Computed values

tetragonal Cs2UI4Br2 (#139)
functional: DFT (PBEsol)
remark: doubtful: the cell and its end members may not have kept one structure
mixing energy relative to Cs$_2$UBr$_6$ and Cs$_2$UI$_6$ in the Fm$\bar{3}$m structure: 0.213 meV per atom